First-principles data

Crystal	Symmetry	Theory	Formation energy [eV per atom]
MgFeF6	P-1	r2SCANh	-2.84